First-principles data

Bi2ClO4Sm in P4/mmm
functional: PBEsol+U
net moment: 0.62 μB per atom

BaSb4O6 in P4/mmm
functional: PBEsol
remark: doubtful
reflectance at 589 nm: 34.40 %
refractive index at 589 nm: 3.063
extinction coefficient at 589 nm: 1.473

Y6ScInN8 (yttrium scandium indium nitride) in P2/m
functional: GW (G0W0 from HSE06)
onset of strong absorption (10 per μm): 2.229 eV
reflectance at 589 nm: 29.25 %
refractive index at 589 nm: 3.330
extinction coefficient at 589 nm: 0.278
refractive index at 193 nm: 2.513
extinction coefficient at 193 nm: 1.229

Mo6Al7 intermetallic in R-3m
functional: PBEsol
energy of formation: -0.10 eV per atom

PtPd3Ni4 in I4/mmm, +3% biaxial strain in the (001) plane
functional: TM
net moment: 0.55 μB per atom

Ni7Zn3 intermetallic in C2/m
functional: PBEsol
mean distance from the Zn site to its 12 nearest neighbours: 2.504 Å

Ag5Cu3 intermetallic in I4mm, [100] axis strained uniaxially by -3%
functional: PBEsol
calculated band gap: 0.00 eV

Co3AlCu2 intermetallic in Amm2
functional: PBEsol
net moment: 0.66 μB per atom

cubic nickel oxide, (001) in-plane biaxial strain of -0.8%
functional: PBEsol
remark: not the ground state
net moment: 0.52 μB per atom

Cd2SnS3 (cadmium tin sulfide) in C2/m, C2/m configuration
functional: HSE06
remark: doubtful: it includes the strain energy of another functional's geometry
energy of formation: -0.54 eV per atom

Mn2AlB2 MAB phase in Cmmm, -2.4% biaxial strain in the (100) plane
functional: HSE06
net moment: 0.20 μB per atom

corundum-type Mg4Ta2O9 in P-3c1, +3% biaxial strain in the (11-20) plane
functional: r²SCAN0
calculated smallest direct gap: 7.014 eV